With HSE06 ΔSCF on r²SCAN+rVV10 geometries, we obtain for an N atom (in C8H24N4Ta; bonded to 2 C and Ta, and to Hf of the surface) of the adsorbed product of the step O-H* + Ta(NMe2)5 → O-Ta(NMe2)4* + HNMe2 on hydroxylated m-HfO2(-111) termination (per nm²: 2.3 terminal OH, 2.3 μ-OH, 2.3 H2O) (surface coverage 0.76 nm⁻²) (remark: not checked against measurements; the product may have lower forms) a core-level N 1s binding-energy shift (relative to N bonded to 2 C and Ta in gaseous Ta(NMe2)5, a mean over 5 such atoms) of -0.42 eV. Calculations on Sn on Si's site next to interstitial Cu in alpha-quartz SiO2 (P3221) (charge +2, spin 1/2, about C1 symmetry, nucleus: Sn with 4 O at 1.86 to 2.00 Å, part of the defect, 2.98 Å from the atom with the most spin) with HSE (remark: the isotropic part lacks core polarization) yield an isotropic ¹¹⁹Sn hyperfine coupling a of 34.5 MHz and an axial ¹¹⁹Sn hyperfine coupling b (A∥ = a + 2b) of -1.86 MHz.